{"compound": "dication [CrCl(H₂O)₅]²⁺ in water", "system": "octahedral coordination, spin quartet", "method": "ωB97M-V/SMD//B3LYP-D4 with 12 explicit outer waters", "total IAO charge on the outer water molecules [e]": 0.82}
{"compound": "α-Al₂O₃", "space_group": "R3̄c", "system": "Si_Al, C3 geometry, q = +1", "method": "RPBE at r²SCAN's lattice", "mean separation of the defect's silicon atom from 3 neighbouring oxygen atoms [angstrom]": 1.770}
{"compound": "normal spinel Al₂MgO₄", "system": "Cr_Al, best-case growth conditions for incorporation, μ_Cr = 0 eV and μ_Al = -2.11 eV with the elemental standard states as zero", "method": "r²SCAN with HSE06 band edges", "remark": "a lower state may be missing; the defect may not keep this charge in a larger cell; an unsure finite-size correction; not checked against measurements", "E_form at the VBM (q = +3) [eV]": -1.97}
{"compound": "rutile GeO₂", "space_group": "P4₂/mnm", "system": "Ga_Ge-V_O associate, charge +1, atom: Ge with 5 O at 1.77 to 1.88 Å, 2.1 Å from the defect", "method": "r²SCAN ΔSCF", "remark": "such values missed their lab check", "Ge 2p core-level shift (CLS) referenced to the ideal bulk crystal [eV]": 0.65, "initial-state contribution to the Ge 2p core-level shift relative to the perfect crystal [eV]": 0.73, "final-state contribution to the Ge 2p core-level shift relative to the perfect crystal [eV]": -0.08}
{"compound": "reaction of F⁻ with the SiGe oxide cluster model Ge(OH)₂F-OSiH₃ that breaks the Ge–O bond in aqueous solution", "system": "3 extra explicit H2O, [etchant] = 1 M, associative pathway", "method": "ωB97M-V/C-PCM//B3LYP-D4", "remark": "this method missed its lab check; the change with temperature is unreliable", "log10(k_Eyring/s⁻¹) per bond at 80 °C with 1 mol/L etchant": 4.2}
{"compound": "SrF₂(111)", "system": "reaction Sr* + 2 F* + Hacac(g) → Sr vacancy + SrF(acac)(g) + HF(g) at a top Sr atom (originally bonded to 7 F), surface area of 1.29 nm² per cell", "method": "RPBE//r²SCAN+rVV10", "remark": "r2SCAN+rVV10 missed its lab check on which materials etch", "ΔE_rxn per atom removed (overall reaction) [eV]": 4.69}
{"compound": "amorphous SiO₂ with 4.1×10¹⁴ OH/cm²", "system": "reaction [C4H12NSi]* + Mo(PhEt)2 → [C4H12NSi]Mo(PhEt)* + PhEt (Mo(PhEt)2 = bis(ethylbenzene)molybdenum) at a full inhibitor layer of bis(dimethylamino)dimethylsilane (bound by SiMe2(NMe2)2 + H* → SiC4H12N* + C2H7N; 2.1 per nm²), A = 1.45 nm² per cell", "method": "rev-vdW-DF2//r²SCAN+rVV10", "remark": "not checked against measurements; from a constrained structure, not a true saddle; one patch of a glass that a learned potential made; the slab has a lower form", "transition-state energy referenced to the reactants at infinite separation [eV]": 1.33, "activation barrier from the adsorbed state [eV]": 1.94}
{"compound": "amorphous In-Ga oxide (In:Ga = 3:1)", "system": "O atom (of a hydroxyl; neighbours In at 2.08 Å (which has 5 O), In at 2.19 Å (6 O); H at 0.970 Å; 0.97 Å from the defect) at interstitial H (charge +1; as a hydroxyl; nearest metals In at 2.6 Å, In at 2.6 Å, Ga at 2.8 Å, In at 2.8 Å and In at 3.2 Å)", "method": "r2SCAN", "remark": "such values missed their lab check; a learned potential made the glass; includes a lasting rearrangement of the glass", "¹⁷O NMR quadrupolar coupling parameter C_Q [MHz]": -6.87, "η (EFG)": 0.45}